the gas-phase reaction AlMeCl2 + H2O → AlCl2(OH) + CH4 was studied in transition-state theory on CCSD(T)//PBE0-D3(BJ) (remark: not checked against measurements; the reactants first form a complex; the barrier from the reactants' complex may be much higher), where its log10 of the rate per molecule in s⁻¹ under 100 Pa of the co-reactant (200 °C) equals 2.4, its log10 of the rate per molecule in s⁻¹ under 100 Pa of the co-reactant (300 °C) equals 2.4 and its log10 of the rate per molecule in s⁻¹ under 100 Pa of the co-reactant (400 °C) equals 2.4.